An O self-interstitial adjacent to In-site Mo in cubic In<sub>2</sub>O<sub>3</sub> (charge 0, spin 1/2, on the In site with 6 O at a mean 2.19 Å, about C1 symmetry, nucleus: In with 7 O at 2.14 to 2.30 Å, 3.52 Å from the atom with the most spin) was studied in r²SCAN on HSE06 geometries, where its ¹¹⁵In nuclear quadrupole coupling constant equals 125 MHz and its integrated spin magnetization in the atom's Voronoi volume equals 0.006 electrons.